- Hg3ZnSe2Te2 (P1), neutral Te-on-Zn antisite, 32-atom cell: WC calculated energy gap between occupied and unoccupied states 0.000 eV
- Co2Ni2GeSi3 (Pm): r2SCAN meta-GGA (remark: doubtful: it includes the strain energy of another functional's geometry) formation energy from the elements -0.4 eV per atom
- Sc3InAl2Sb6 (P4mm), neutral Al-on-In antisite defect, 48-atom supercell: DFT (PBE) average outward breathing displacement of the defect's nearest neighbours -0.148 Å, maximum host-atom displacement 0.167 Å
- (110)-oriented TiPtSi surface (F-43m), 8.3-Å-thick slab: optB88-vdW electron affinity 3.9 eV